Computed values

Cr2Nb8O7 (I4/mmm)
functional: r2SCAN
total magnetic moment per atom: 0.0 μ_B/atom